Calculated properties

Formula, Space group, System, Method, Remark, Top optical phonon [cm⁻¹]
LiRhS₂, P3̄m1, +3% shear strain between [0001] and [1-100], r2SCAN, without LO-TO splitting, 327